Computed values

Sb3Se4 in R-3m; r2SCAN+rVV10; cell volume per atom 27.1 Å³/atom
YUF6 in Fm-3m; DFT-HSE06; calculated band-gap energy 2.19 eV
Sr3Au4 in Immm; DFT-r2SCAN; Sr 4d projected DOS at the Fermi level (states/eV per Sr atom) 0.48; Au 5d projected DOS at the Fermi level (states/eV per Au atom) 0.037
Sm2Zn(SO4)2(TeO3)2 in P-1; DFT-r2SCAN; conduction-band effective mass 2.80 mₑ
Rb2CuBrCl3 in Aea2; r2SCAN+U+rVV10; cell volume per atom 28.7 Å³/atom
Ca2BiMnO6 in P2_1/m; r2SCAN+U; ⟨μ_spin(Mn)⟩ including induced moments 4 Bohr magnetons
LaCu3 in Pnma; DFT-r2SCAN; ρλ figure of merit along the worst transport axis 30.3 ×10⁻¹⁶ Ω m²
KAuPSeS2 in C2/m; r2SCAN+rVV10; barycentre of the filled part of the Se 4p band referenced to the valence band edge Ev -1.71 eV; electron occupation of the 3p subshell per sulfur atom 4.6; barycentre of the filled part of the S 3p band referenced to the valence band edge Ev -3.17 eV
Ti3Se2 in I4/mmm; r2SCAN+rVV10 (remark: metallic, and in good metals electrons carry most of the heat); κe at 300 K (Wiedemann–Franz, r2SCAN) 20 W m-1 K-1; Pugh's ratio B/G 1.40; longitudinal sound velocity vL 4.73 km s⁻¹; shear sound velocity 2.86 km s⁻¹; Debye sound velocity vD 3.16 km s⁻¹; Debye temperature 355 K; κL,min 0.83 W m-1 K-1
Mg4NiPt3 in I4/mmm; DFT-r2SCAN; plasma energy ħω_p 6.44 eV; root-mean-square Fermi velocity 8.45 ×10⁵ m/s; λ × ρ0 10.6 ×10⁻¹⁶ Ω m²; ħω_p,min 5.42 eV; largest principal value of ωp 6.90 eV; ρ0λ along the best axis 8.80 ×10⁻¹⁶ Ω m²
MnAgAu2 in I-4m2; DFT-r2SCAN; plasma energy ħω_p 4.78 eV; root-mean-square Fermi velocity 6.84 ×10⁵ m/s; λ × ρ0 15.9 ×10⁻¹⁶ Ω m²; ħω_p,min 4.61 eV; largest principal value of ωp 5.11 eV; ρ0λ along the best axis 13.9 ×10⁻¹⁶ Ω m²
InNb2S4 in Imm2; DFT-r2SCAN; second-order elastic constant C11 152 GPa; second-order elastic constant C12 11.9 GPa; second-order elastic constant C13 43.2 GPa; second-order elastic constant C22 64.7 GPa; second-order elastic constant C23 9.4 GPa; second-order elastic constant C33 149 GPa
Mg2ScUO6 in R3; r2SCAN+U shifted to the HSE06 gap; photon energy hν at the 1 per micron onset of direct absorption 4.08 eV; calculated offset of the absorption onset above the band gap 0.06 eV; photon energy hν at the 10 per micron onset of direct absorption 5.60 eV; α at 589 nm (direct transitions only) 0.00 per μm; ideal solar cell efficiency η (thickness L = 0.5 μm, direct absorption) 0.0 %
YAu2ZnAl2 in P-3m1; DFT-r2SCAN; CIELAB lightness 79; CIE a* 6; CIELAB b* 4; chroma in the CIE L*a*b* colour space 7
SrGeMoO5 in C2/c; r2SCAN+U (remark: elastically unstable); second-order elastic constant C11 184 GPa; second-order elastic constant C12 75.6 GPa; second-order elastic constant C13 57.8 GPa; second-order elastic constant C22 232 GPa; second-order elastic constant C23 75.7 GPa; second-order elastic constant C33 213 GPa
CdAl2SiO6 in C2/c; DFT-r2SCAN; closest Si–O contact distance 1.62 Å; closest Al–O contact distance 1.77 Å; closest Cd–O contact distance 2.29 Å
BaCa2MgTe4 in Cmcm; r2SCAN+rVV10; energy spacing of the two uppermost valence bands 0.07 eV
NiPt5Se12 in C2/m; r2SCAN+rVV10; Vzz(Ni) 0.81 ×10²¹ V/m²; asymmetry parameter of the electric field gradient at Ni 0.11; unsigned quadrupole coupling constant (QCC) of Ni 3.17 MHz; maximum nickel nuclear quadrupole resonance (NQR) frequency 1.59 MHz
SrFe2(SO3)4 in P2/m; r2SCAN+U; bulk elastic modulus 56 GPa
ε-tantalum(III) nitride in P-62m; DFT-r2SCAN; plasma energy ħω_p 3.24 eV; root-mean-square Fermi velocity 7.46 ×10⁵ m/s; λ × ρ0 36.3 ×10⁻¹⁶ Ω m²; ħω_p,min 3.20 eV; largest principal value of ωp 3.26 eV; ρ0λ along the best axis 34.8 ×10⁻¹⁶ Ω m²
WAl5 in R-3c; DFT-r2SCAN; calculated band-gap energy 0.00 eV
La2Ru2Zn2C in C2/m; DFT-r2SCAN; cell volume per atom 19.2 Å³/atom
Rb2GeBr6 in Fm-3m; r2SCAN+rVV10; closest Ge–Br contact distance 2.49 Å; closest Rb–Br contact distance 3.67 Å
Mn2ZnN in Cmcm; DFT-r2SCAN; unsigned quadrupole coupling constant (QCC) of Zn 14.6 MHz; maximum zinc nuclear quadrupole resonance (NQR) frequency 4.39 MHz; Vzz(N) 1.24 ×10²¹ V/m²; asymmetry parameter of the electric field gradient at N 0.10; unsigned quadrupole coupling constant (QCC) of N 0.613 MHz; maximum nitrogen nuclear quadrupole resonance (NQR) frequency 0.475 MHz